Simulation summary

We ran HSE06 hybrid DFT on an O vacancy near the interface of orthorhombic HfO2(100) on amorphous SiO2 (1.8 Å into the orthorhombic HfO2 from interface 2, at a site bonded to 3 Hf) (remark: one site in one model) and found that its net spin moment (charge state -1) is 1 μB, its shortest distance across the vacancy, Hf-Hf (charge state -1) is 3.16 Å and its largest Hirshfeld spin of one atom, on Hf (charge state -1) is 0.24 μB. We ran HSE06 hybrid DFT on a missing C atom near the SiO2/4H-SiC(1-100) interface (2.1 Å into the 4H-SiC from interface 2, at a site bonded to 4 Si) (remark: one site in one model; the defect moves or rebonds away from this site) and found that its net spin moment (charge state +2) is 0.00 μB and its shortest distance across the vacancy, Si-Si (charge state +2) is 3.09 Å. We ran HSE06 hybrid DFT on interstitial O near the Si(001)/Si2N2O interface (0.6 Å into the Si from interface 2, bonded to 2 Si at charge 0, bonded to 2 Si at charge -2) (remark: one site in one model; the defect moves or rebonds away from this site) and found that its net spin moment (charge state 0) is 0.00 μB, its length of the O atom's shortest bond, to Si (charge state 0) is 1.624 Å and its intrinsic atomic orbital (IAO) charge of the O atom (charge state 0) is -0.91 e. When an O-vacancy defect with NH added, near the a-SiO2/a-InGaZnO4 heterointerface (0.7 Å into the amorphous InGaZnO4 from interface 2) is calculated with HSE06 hybrid DFT (remark: one site in one model), the net spin moment (charge state 0) is 0.00 μB. We ran HSE06 hybrid DFT on substitutional O on an As site near the Al2O3/In0.5Ga0.5As(001) interface with As-terminated In0.5Ga0.5As (7.3 Å into the In0.5Ga0.5As from interface 1, the upper As-terminated (001) face of In0.5Ga0.5As against Al2O3, at a site bonded to 2 Ga + 2 In) (remark: one site in one model) and found that its net spin moment (charge state -1) is 0.00 μB, its length of the O atom's shortest bond, to Ga (charge state -1) is 1.861 Å and its intrinsic atomic orbital (IAO) charge of the O atom (charge state -1) is -0.80 e. We ran HSE06 hybrid DFT on a vacancy on an O site with Cl incorporated, near the interface of SiO2 on Si(001) (structure model 2) (0.8 Å into the Si from interface 1) (remark: one site in one model; the passivant doesn't stay bonded at the defect) and found that its net spin moment (charge state -1) is 0.00 μB and its intrinsic atomic orbital (IAO) charge of the Cl atom (charge state -1) is -0.52 e. When extra Zn atom at an interstitial site near the amorphous HfO2/amorphous In3GaZn2O8 interface (2.7 Å into the amorphous In3GaZn2O8 from interface 2, bonded to 4 O at charge +2) is calculated with HSE06 hybrid DFT (remark: one site in one model), the net spin moment (charge state +2) is 0.00 μB, the length of the Zn atom's shortest bond, to O (charge state +2) is 1.944 Å and the intrinsic atomic orbital (IAO) charge of the Zn atom (charge state +2) is 1.51 e. When a Ga dangling bond (backed by two As and one O) with Ge in place of the Ga near the interface of Al2O3 on Ga-terminated GaAs(001) (0.7 Å into the GaAs from interface 1, the upper cation-terminated (001) face of GaAs against Al2O3) is calculated with HSE06 hybrid DFT (remark: one site in one model), the net spin moment (charge state 0) is 0.00 μB, the length of the Ge atom's shortest bond, to O (charge state 0) is 1.972 Å and the intrinsic atomic orbital (IAO) charge of the Ge atom (charge state 0) is 0.38 e.